First-principles data

## Ba₃Al₃SiGe₂ (space group R32, no. 155)
SevenNet-0 (machine-learned potential) results
average volume per atom: 28.6 Å³/atom

## In₈Te₃Se₃S₂ (space group Pm, no. 6)
r2SCAN+D3(BJ) results
cell parameter a: 7.080 angstrom
unit-cell edge length b: 4.103 angstrom
lattice constant c: 17.16 angstrom
density ρ: 5.337 g/cm³
mean NN distance: 2.664 angstrom
β angle of the conventional unit cell: 90.68 °